Computed values

r²SCAN+rVV10//rev-vdW-DF2 run on SiH3Br(ads) on the mixed Sc–Si termination of ScSi(010) (unit cell edges c < a < b) (remark: the same calculation in rev-vdW-DF2 missed its lab check on binding energies; some starts fell apart, so it may be short-lived) finished: Gibbs free energy change on adsorption (harmonic) at 200 °C and 10 Pa = -0.61 eV, Gibbs free energy change on adsorption (harmonic) at 300 °C and 10 Pa = -0.36 eV, Gibbs free energy change on adsorption (harmonic) at 400 °C and 10 Pa = -0.12 eV
optB88-vdW//rev-vdW-DF2 run on cod adsorbed on Al/Cu-terminated η2-CuAl(001) (axes b < c < a), cod: 1,5-cyclooctadiene (remark: the same calculation in rev-vdW-DF2 missed its lab check on binding energies) finished: Gibbs free energy change on adsorption (harmonic) at 200 °C and 10 Pa = -0.19 eV, Gibbs free energy change on adsorption (harmonic) at 300 °C and 10 Pa = 0.10 eV, Gibbs free energy change on adsorption (harmonic) at 400 °C and 10 Pa = 0.38 eV
optB88-vdW//rev-vdW-DF2 run on RhCl(CO)2 adsorbed on the Rh(100) surface (remark: the same calculation in rev-vdW-DF2 missed its lab check on binding energies; some starts fell apart, so it may be short-lived) finished: Gibbs free energy change on adsorption (harmonic) at 200 °C and 10 Pa = -2.62 eV, Gibbs free energy change on adsorption (harmonic) at 300 °C and 10 Pa = -2.34 eV, Gibbs free energy change on adsorption (harmonic) at 400 °C and 10 Pa = -2.07 eV
RPBE//rev-vdW-DF2 run on PH3 adsorbed on Al-terminated NiAl(100) (remark: the same calculation in rev-vdW-DF2 missed its lab check on binding energies) finished: Gibbs free energy change on adsorption (harmonic) at 200 °C and 10 Pa = 0.65 eV, Gibbs free energy change on adsorption (harmonic) at 300 °C and 10 Pa = 0.87 eV, Gibbs free energy change on adsorption (harmonic) at 400 °C and 10 Pa = 1.08 eV
optB88-vdW//rev-vdW-DF2 run on SiH(CH3)3 adsorbed on the Pt(111) surface (remark: the same calculation in rev-vdW-DF2 missed its lab check on binding energies) finished: Gibbs free energy change on adsorption (harmonic) at 200 °C and 10 Pa = 0.45 eV, Gibbs free energy change on adsorption (harmonic) at 300 °C and 10 Pa = 0.67 eV, Gibbs free energy change on adsorption (harmonic) at 400 °C and 10 Pa = 0.89 eV
RPBE//rev-vdW-DF2 run on Ir(CH2CHCH2)(CO)3 adsorbed on the Ir(100) surface (remark: the same calculation in rev-vdW-DF2 missed its lab check on binding energies) finished: Gibbs free energy change on adsorption (harmonic) at 200 °C and 10 Pa = -1.44 eV, Gibbs free energy change on adsorption (harmonic) at 300 °C and 10 Pa = -1.12 eV, Gibbs free energy change on adsorption (harmonic) at 400 °C and 10 Pa = -0.80 eV
optB88-vdW//rev-vdW-DF2 run on SiF4 adsorbed on Si-terminated HfSi(210) (axes b < c < a) (remark: the same calculation in rev-vdW-DF2 missed its lab check on binding energies) finished: Gibbs free energy change on adsorption (harmonic) at 200 °C and 10 Pa = 0.66 eV, Gibbs free energy change on adsorption (harmonic) at 300 °C and 10 Pa = 0.87 eV, Gibbs free energy change on adsorption (harmonic) at 400 °C and 10 Pa = 1.08 eV
RPBE//rev-vdW-DF2 run on NH3 adsorbed on Al-terminated D023-ZrAl3(110) (remark: the same calculation in rev-vdW-DF2 missed its lab check on binding energies) finished: Gibbs free energy change on adsorption (harmonic) at 200 °C and 10 Pa = 0.48 eV, Gibbs free energy change on adsorption (harmonic) at 300 °C and 10 Pa = 0.69 eV, Gibbs free energy change on adsorption (harmonic) at 400 °C and 10 Pa = 0.90 eV
optB88-vdW//rev-vdW-DF2 run on AlCl on the mixed aluminum/ruthenium-terminated RuAl (110) surface (remark: the same calculation in rev-vdW-DF2 missed its lab check on binding energies) finished: Gibbs free energy change on adsorption (harmonic) at 200 °C and 10 Pa = -1.76 eV, Gibbs free energy change on adsorption (harmonic) at 300 °C and 10 Pa = -1.53 eV, Gibbs free energy change on adsorption (harmonic) at 400 °C and 10 Pa = -1.30 eV
r²SCAN+rVV10//rev-vdW-DF2 run on CH2CHCHCH2 on the mixed hafnium/nitrogen-terminated HfN (100) surface (remark: the same calculation in rev-vdW-DF2 missed its lab check on binding energies) finished: Gibbs free energy change on adsorption (harmonic) at 200 °C and 10 Pa = -1.65 eV, Gibbs free energy change on adsorption (harmonic) at 300 °C and 10 Pa = -1.37 eV, Gibbs free energy change on adsorption (harmonic) at 400 °C and 10 Pa = -1.10 eV
RPBE//rev-vdW-DF2 run on SiH3N(CH3)2 adsorbed on Si/Ti-terminated Ti5Si3(0001) (remark: the same calculation in rev-vdW-DF2 missed its lab check on binding energies; the program warned about an electronic state) finished: Gibbs free energy change on adsorption (harmonic) at 200 °C and 10 Pa = -0.32 eV, Gibbs free energy change on adsorption (harmonic) at 300 °C and 10 Pa = -0.02 eV, Gibbs free energy change on adsorption (harmonic) at 400 °C and 10 Pa = 0.28 eV
rev-vdW-DF2 run on C6H6 adsorbed on Mo/Si-terminated tetragonal MoSi2(110) (remark: this method missed its lab check on binding energies) finished: Gibbs free energy change on adsorption (harmonic) at 200 °C and 10 Pa = 0.36 eV, Gibbs free energy change on adsorption (harmonic) at 300 °C and 10 Pa = 0.59 eV, Gibbs free energy change on adsorption (harmonic) at 400 °C and 10 Pa = 0.81 eV
optB88-vdW//rev-vdW-DF2 run on AlFI2 adsorbate on Ni2Al3(10-11), Al-terminated (remark: the same calculation in rev-vdW-DF2 missed its lab check on binding energies) finished: Gibbs free energy change on adsorption (harmonic) at 200 °C and 10 Pa = -1.53 eV, Gibbs free energy change on adsorption (harmonic) at 300 °C and 10 Pa = -1.27 eV, Gibbs free energy change on adsorption (harmonic) at 400 °C and 10 Pa = -1.01 eV
optB88-vdW//rev-vdW-DF2 run on Al(C2H5)2I adsorbed on θ-CuAl2(001) with Al termination (remark: the same calculation in rev-vdW-DF2 missed its lab check on binding energies) finished: Gibbs free energy change on adsorption (harmonic) at 300 °C and 10 Pa = -0.03 eV, Gibbs free energy change on adsorption (harmonic) at 400 °C and 10 Pa = 0.23 eV
optB88-vdW//rev-vdW-DF2 run on SiBr2I2 adsorbed on Si-terminated ZrSi2(021) (c < a < b) (remark: the same calculation in rev-vdW-DF2 missed its lab check on binding energies; some starts fell apart, so it may be short-lived) finished: Gibbs free energy change on adsorption (harmonic) at 200 °C and 10 Pa = 0.37 eV, Gibbs free energy change on adsorption (harmonic) at 300 °C and 10 Pa = 0.63 eV, Gibbs free energy change on adsorption (harmonic) at 400 °C and 10 Pa = 0.89 eV
rev-vdW-DF2 run on Ru(CH2CHCHCH2)(PhEt) adsorbed on Ru(0001), PhEt: ethylbenzene (remark: this method missed its lab check on binding energies; a bond is so stretched that an adsorbate may be little more than its pieces) finished: Gibbs free energy change on adsorption (harmonic) at 300 °C and 10 Pa = -1.96 eV, Gibbs free energy change on adsorption (harmonic) at 400 °C and 10 Pa = -1.68 eV
r²SCAN+rVV10//rev-vdW-DF2 run on surface fragment Al(Me-amd)(CH3)2 on the Al/Sc-terminated (111) face of Al3Sc, Me-amd: N,N'-dimethylacetamidinate (remark: the same calculation in rev-vdW-DF2 missed its lab check on binding energies) finished: Gibbs free energy change on adsorption (harmonic) at 200 °C and 10 Pa = 0.27 eV
optB88-vdW//rev-vdW-DF2 run on surface fragment Al(Me-amd)(CH3)2 on the Al/Rh-terminated (110) face of RhAl, Me-amd: N,N'-dimethylacetamidinate (remark: the same calculation in rev-vdW-DF2 missed its lab check on binding energies) finished: Gibbs free energy change on adsorption (harmonic) at 200 °C and 10 Pa = -0.05 eV, Gibbs free energy change on adsorption (harmonic) at 300 °C and 10 Pa = 0.29 eV
optB88-vdW//rev-vdW-DF2 run on Al(C2H5)2Cl adsorbed on Al/Ir-terminated IrAl(110) (remark: the same calculation in rev-vdW-DF2 missed its lab check on binding energies) finished: Gibbs free energy change on adsorption (harmonic) at 400 °C and 10 Pa = -0.03 eV
rev-vdW-DF2 run on SiH3N(C(CH3)(NCH(CH3)2))(CH(CH3)2) adsorbed on Ni/Si-terminated NiSi(010) (axes b < a < c) (remark: this method missed its lab check on binding energies; a lower, chelated state may have been missed) finished: Gibbs free energy change on adsorption (harmonic) at 200 °C and 10 Pa = -0.67 eV, Gibbs free energy change on adsorption (harmonic) at 300 °C and 10 Pa = -0.32 eV, Gibbs free energy change on adsorption (harmonic) at 400 °C and 10 Pa = 0.02 eV